Simulation summary

DFT-PBEsol gives a neutral In vacancy (site 1 of 2) in In2GaSb3 (P3m1) (24-atom cell, from the pure elements) an E_f of 2.11 eV.

DFT-PBEsol gives ordered In0.5Al0.5N (#156) a bulk modulus K of 162 GPa.

DFT-PBE gives Al2In2BP5 (Cm) a hole conductivity effective mass (directional harmonic mean) of 0.259 m_e.

HSE06@PBE predicts that Ga2AlPAs2 (#119) has a calculated largest gap near EF of 2.091 eV and a calculated gap between the highest occupied and lowest unoccupied levels of 2.091 eV.

PBE+D3(BJ) gives ScAgBr4 (#10) a cell volume per atom of 28.2 Å3/atom.

SevenNet-0+D3(BJ) (machine-learned potential) predicts that O_{N} (site 4 of 4) in tin nitride (Sn3N4) (#159) (1-in-16 replacement) has a substitution energy of -2.91 eV.

DFT-PBE predicts that Zr3Ag (#221) has a D(E) averaged from about 0.4 eV below to about 0.4 eV above EF of 1.231 states/eV per atom.

MACE-MPA-0 (machine-learned potential) predicts that a neutral P vacancy in In3PAs2 (P3m1) (24-atom cell, from the pure elements) has an E_f of 1.78 eV.

HSE06@PBE gives a nanosheet of ordered Sb2S1.5Te1.5 (#8) (2L) a calculated smallest direct gap of 0.593 eV.

DFT-PBEsol predicts that Te_{Se} in zincblende cadmium selenide (1-in-16 replacement) has a calculated largest gap near EF of 0.457 eV and a calculated gap between the highest occupied and lowest unoccupied levels of 0.457 eV. In the lab, undoped CdSe (sphalerite, F-43m) shows a band gap of 1.7 eV (300 K, direct).

DFT (LDA) predicts that the (11-20) surface of θ-TaN (P-6m2) (4.4 Å film) has a D(E) averaged from about 0.2 eV below to about 0.2 eV above EF of 0.961 states/eV per atom.

DFT (LDA) gives neutral V_{P} in ordered AlP0.5As0.5 (#160) (52 atoms/cell) a net μ_spin per cell of 1 Bohr magnetons and a max. atomic spin moment ms of 0.051 Bohr magnetons.

LAK gives KNa3Ba2Sn2O8 (#1) (remark: doubtful: it includes the strain energy of another functional's geometry) a ΔHf of -2.02 eV/atom.

PET-OMAD-S (machine-learned potential) predicts that the (0001) hexagonal diamond tin surface (#194) (d_slab = 7.7 Å, hydrogen termination) has a γ (relative to bulk and molecular H2) of 0.408 J/m2.

DFT-PBEsol gives Pt_{Rh} in cubic Laves phase CaRh2 (1-in-16 replacement) (remark: doubtful: it includes the strain energy of another functional's geometry) a substitution energy of -1.04 eV.

r2SCAN+D3(BJ) gives neutral F_{i} in Sc3AlO6 (#146) (40-atom supercell, referenced to the pure elements) (remark: doubtful: it includes the strain energy of another functional's geometry) an E_f of 0.67 eV.

hybrid DFT (HSE06) predicts that Sr3CdIrO6 (#167) has a max. atomic spin moment ms of 0.463 Bohr magnetons.

DFT-PBEsol gives the (100) PbCd2S3 surface (#44) (film 4.2 angstroms in thickness) an electron affinity χ of 3.15 eV.

HSE06@PBE predicts that the (11-20) surface of ferroelectric LiNbO3 (R3c) (5.1 Å film) has an electron affinity χ of 1.95 eV. In the lab, LiNbO3 (R3c) shows an electron affinity of 1.5 eV.

DFT-PBEsol predicts that Sn_{As} (site 2 of 2) in B5N3As2 (#160) (16.7% Sn-doped) has a unit-cell edge length a of 2.881 angstrom, a c of 37.12 angstrom, a doped-site bond distance d_avg, averaged over the 4 nearest neighbours of 2.121 angstrom and a ΔV/V (per-atom volumes) of 1.166 %.

DFT-PBE gives the (11-20) Zr4CN3 surface (#166) (film 4.9 angstroms in thickness) a γ_surf of 2.87 J/m2.

DFT-PBEsol gives Sn_{P} (next to 3 Al and 1 In) in CuPt-type In0.5Al0.5P (1-in-14 replacement) (remark: doubtful: the moment doesn't fit the electron count, so bands are partly filled on this k-mesh) a net μ_spin per cell of 0.778 Bohr magnetons and a max. atomic spin moment ms of 0.087 Bohr magnetons.

DFT-PBE gives a neutral O interstitial in LaScTa2O8 (Cm) (24-atom cell) a maximum change in position of a host atom of 0.755 angstrom.

DFT-PBEsol predicts that NbSn2S3Se3 (#156) has a D(E) averaged from about 0.4 eV below to about 0.4 eV above EF of 0.237 states/eV per atom.